Formula & Symmetry & Theory & Theoretical Eg (direct) [eV] \\
\hline
LiS2Sc & R3m & PBEsol+U & 2.372 \\